Compound, Symmetry, System, Theory, Result
PtPdNi2Si4, Pm, -2% biaxial strain in the (001) plane, MACE-MPA-0 (machine-learned potential), strain energy 8.129 meV per atom; average of the two in-plane principal stresses (tension taken as positive) -4.912 GPa
Hg2SeTe, "P3m1, trigonal", -2.4% uniaxial strain along [11-20], DFT (PBEsol), strain energy 2.062 meV per atom; uniaxial tensile stress (negative in compression) -0.869 GPa
Ag2PbGeSe4, I-4, +2% uniaxial strain along [110], MACE-MPA-0 (machine-learned potential), strain energy 0.546 meV per atom; uniaxial tensile stress (negative in compression) 0.279 GPa
LaOBiS2, -, "2D sheet, -0.8% biaxial strain in its plane", DFT (PBE), strain energy 1.673 meV per atom; mean in-plane 2D stress (positive = tensile) -1.850 N/m
Ge9Si5, "R3m, rhombohedral", +1.6% biaxial strain in the (0001) plane, DFT (PBE), strain energy 6.079 meV per atom; average of the two in-plane principal stresses (tension taken as positive) 2.606 GPa
Sr2HfSnO6, "I4/m, tetragonal", "+2% uniaxial strain along [110], other dimensions held", DFT-LDA, strain energy 4.666 meV per atom; uniaxial tensile stress (negative in compression) 5.625 GPa
Li2FeNi3O8, "R-3m, rhombohedral", -1.5% uniaxial strain along [0001], PET-OMat-S (machine-learned potential), strain energy 1.307 meV per atom; uniaxial tensile stress (negative in compression) -2.799 GPa
Li3AsO4, Pmn21, "+2.4% uniaxial strain along [001], other dimensions held", PET-OMAD-S (machine-learned potential), strain energy 2.315 meV per atom; uniaxial tensile stress (negative in compression) 2.844 GPa